Calculated properties

Q: What does r²SCAN with HSE06 band edges give for O(Se) in copper selenophosphate in I-42m (growth conditions giving the lowest defect formation energy)?
A: The defect formation energy at the valence band maximum (q = 0) is 1.07 eV and the defect formation energy at the valence band maximum (q = -2) is 3.67 eV.

Q: What does DFT-r2SCAN give for neutral V(Fe) in D019 Fe3Sn in P63/mmc (Fe-rich regime)?
A: The defect formation energy (no ionic relaxation) is 1.07 eV and the ΔM_net is -2.5 μB.